Simulation summary

[r2SCAN+rVV10] Pb2Ti3O8 (C2/m): exfoliation energy = 34.6 meV/Å², exfoliation energy = 82 meV/atom, exfoliation energy without relaxing the layer = 48.1 meV/Å²
[r2SCAN+rVV10] wurtzite InAs (P63mc), (10-10) surface, ending in InAs over InAs, from the bulk band edges: electron affinity = 4.9 eV; vs experiment: InAs (cubic, F-43m): electron affinity = 4.9 eV
[r2SCAN with HSE06 band edges] lanthanum copper sulfide LaCuS₂ (P2₁/c, monoclinic), zirconium on the lanthanum site, in the growth limit that most favours this defect (remark: further charges may be stable): formation energy with Fermi level at valence band top (charge +1) = -0.05 eV, formation energy with Fermi level at valence band top (charge 0) = 1.61 eV, formation energy with Fermi level at valence band top (charge -1) = 3.85 eV, formation energy with Fermi level at valence band top (charge -2) = 6.07 eV, formation energy with Fermi level at valence band top (charge -3) = 8.44 eV
[r2SCAN+rVV10] BiSiTe₃(11-26) surface (P-31m, trigonal), top layer Te (out of BiSiTe₃), then Si₀.₅Te₁.₅ (out of BiSiTe₃), BiSi₀.₅Te₁.₅ (out of BiSiTe₃), BiSiTe₂ (out of BiSiTe₃) and BiSiTe₃: outer atoms move out from slab middle (Te) = -0.10 Å
[r²SCAN] Au₀.₇₄₆Cu₀.₂₅₄ (Fm-3m, cubic), disordered solid solution: mixing energy = -6.2 meV/atom, interaction parameter = -0.033 eV per shared site, density = 16.74 g/cm³, volume above Vegard's law = 2.2 %
[r²SCAN] barium strontium titanium oxide Ba₃SrTi₄O₁₂ (I4mm, tetragonal), neutral titanium vacancy, Ti-rich chemical potentials: unrelaxed formation energy = 17.20 eV, change of net moment = 2 μB
[r²SCAN] Sr2IrO5 (Pnma), (100) surface, ending in SrO2 (out of SrIrO2) over O, Ir (out of SrIrO2) and O: outer atoms move out from slab middle (Sr) = -0.26 Å, outer atoms move out from slab middle (O) = -0.24 Å
[r2SCAN with HSE06 band edges] Cu₃P₄S₃Br₃ (Pnma, orthorhombic), selenium on the bromine site, crystallographic site 8d, x/a = 0.2, y/b = 0.05, z/c = 0.84 (remark: further charges may be stable): zero phonon line (electron capture at charge 0) = 1.40 eV, relaxation energy (electron capture at charge 0) = 0.21 eV, mean phonon energy (electron capture at charge 0) = 27 meV, lower bound on the Huang Rhys factor (electron capture at charge 0) = 7.8, classical barrier to nonradiative capture (electron capture at charge 0) = 1.67 eV, emission peak if radiative (electron capture at charge 0) = 1.19 eV